DFT (PBE) predicts that Ti3PO2 in Cmcm has a bulk modulus of 172 GPa.
When BaGa2SnSe6 (trigonal, R3) is measured, the band gap is 1.95 eV. HSE06 hybrid DFT predicts that BaGa2SnSe6 in P1 has a calculated least direct gap of 2.53 eV.
DD-r2SCANH with spin-orbit coupling gives B3AsS2 in R3m a calculated band gap of 1.7 eV.
DFT (PBE) gives CuNiS4 in P2/m a magnetic moment of 0.0 μB per atom.
r2SCAN meta-GGA predicts that EuFe2Si2 in I4/mmm has a formation energy of -0.4 eV per atom.
r2SCAN meta-GGA predicts that LiY3Pt3Pb3 in P3m1 (no spin) has a formation energy of -0.9 eV per atom.
r2SCAN meta-GGA predicts that KAgAc2Se4 in R-3m has a density of 6.11 g/cm³.
r2SCAN+U predicts that Mn2TeO6 in P-31m has a formation energy of -1.5 eV per atom.
PBEsol+DMFT at 600 K, paramagnetic predicts that Li5Ni2SbO8 in C2/m (double counting: following, kelvin: 600) has a gap of the paramagnet by DMFT of 0.9 eV, a paramagnet's largest lasting local moment along one axis by DMFT of 1.0 μB and a largest instantaneous local moment along one axis by DMFT of 1.37 μB.
Experimentally, Mn2O3 (ζ, perovskite, P-1) has a band gap of 0.45 eV (direct). r2SCAN+U predicts that Mn2O3 in C2/m has a calculated least direct gap of 1.73 eV.
r2SCAN meta-GGA predicts that EuMgSi in P-62m has a density of 4.78 g/cm³, an energy above competing phases of 12 meV/atom, a cohesive energy of 3.36 eV/atom and a states at Fermi level of 0.15 per eV per atom.
HSE06 hybrid DFT predicts that Ba4NI4F in Pban has a calculated band gap of 2.5 eV.
r2SCAN+rVV10 gives RbPbSb in P-4m2 a volume of 38 Å³ per atom.
Experimentally, Pd3Pb (Pm-3m) has a density of 13.32 g/cm³ (zvyagintsevite). r2SCAN meta-GGA predicts that Pd3Pb in Pm-3m has a density of 12.92 g/cm³ and a states at Fermi level of 0.172 per eV per atom.
r2SCAN meta-GGA gives BiTaO4 in C2/c an electronic permittivity by r2SCAN of 5.74.
r2SCAN+rVV10 gives Sn2OI2 in Ibam a volume of 32 Å³ per atom.